First-principles data

Formula & Symmetry & Case & Method & Remark & E$_{form}$ [eV] \\
\hline
Cd2Zn2SSe3 & Amm2 & neutral Cd vacancy, 32-atom cell, from the pure elements & DFT-r2SCAN & - & 3.70 \\
PdAu$_3$Al & C2/m & neutral palladium monovacancy, pure-element reservoirs, 30-atom supercell & DFT (LDA) & doubtful: it includes the strain energy of another functional's geometry & 1.88 \\
Ag$_8$Ga & I4/mmm & neutral hydrogen in an interstitial position, in the gallium-rich limit, using a cell of 27 atoms & r2SCAN+rVV10 & - & 0.72 \\
Fe$_3$Pt$_4$PdNi$_4$ & Pm & neutral palladium-on-iron antisite defect (next to 6 Ni, 2 Pd and 4 Pt), pure-element reservoirs, 24-atom supercell & WC & doubtful: it includes the strain energy of another functional's geometry & 0.38 \\
Ir4Ga3Al & P4/mmm & neutral Al-on-Ga antisite (site 2 of 2), 32-atom cell, from the pure elements & r2SCAN+SOC & doubtful: it includes the strain energy of another functional's geometry & -1.17 \\
ordered Hf$_2$In$_{0.5}$Ga$_{0.5}$ & P4/mcc & neutral hafnium-on-gallium antisite defect, pure-element reservoirs, 24-atom supercell & DFT-HSE06 & doubtful: it includes the strain energy of another functional's geometry & 2.40 \\
HfTiN & P3m1 & neutral Ti interstitial, 27-atom cell, from the pure elements & PET-MAD-S 1.6 (machine-learned potential) & - & 4.74 \\
Sn2Ge4SeTe5 & Pm & neutral Te-on-Ge antisite (next to 1 Se and 5 Te), 48-atom cell, from the pure elements & DFT-HSE06 & doubtful: it includes the strain energy of another functional's geometry & 1.34 \\
Ta2Nb4As3P3 & Imm2 & neutral As vacancy (site 1 of 3), 48-atom cell, from the pure elements & MACE-MPA-0 (machine-learned potential) & - & 2.99 \\
SrNiH$_6$ & R$\bar{3}$m & neutral hydrogen interstitial, pure-element reservoirs, 32-atom supercell & DFT-r2SCAN & - & 1.30 \\
TaW$_2$MoSe$_8$ & P$\bar{6}$m2 & neutral tungsten monovacancy, pure-element reservoirs, 36-atom supercell & DFT-HSE06 & doubtful: it includes the strain energy of another functional's geometry & 5.82 \\
Zr$_2$TaSnSe$_8$ & - & neutral selenium monovacancy (site 4 of 8) in a sheet, pure-element reservoirs, 36-atom supercell & r2SCAN+SOC & doubtful: it includes the strain energy of another functional's geometry & 2.25 \\
TaNb$_5$As$_2$P$_4$ & P1 & neutral tantalum monovacancy, pure-element reservoirs, 48-atom supercell & DFT-HSE06 & doubtful: it includes the strain energy of another functional's geometry & 5.08 \\
Pb$_3$Se$_2$Te & P2/m & neutral tellurium monovacancy, pure-element reservoirs, 24-atom supercell & DFT-PBEsol & - & 1.84 \\
Ge$_5$Si$_7$ & Pm & neutral silicon monovacancy (site 3 of 7), in the silicon-rich limit, using a cell of 24 atoms & DFT-HSE06 & doubtful: it includes the strain energy of another functional's geometry & 3.20 \\
VS (vanadium monosulfide) & P$\bar{6}$m2 & neutral boron in an interstitial position, in the sulfur-rich limit, using a cell of 36 atoms & DFT-r2SCAN & - & 4.09 \\